{"compound": "CaCoH6Li", "space_group": "F-43m, no. 216", "system": "(110) surface plane, 9.4-Å-thick slab", "method": "TASK", "calculated band gap [eV]": 2.6}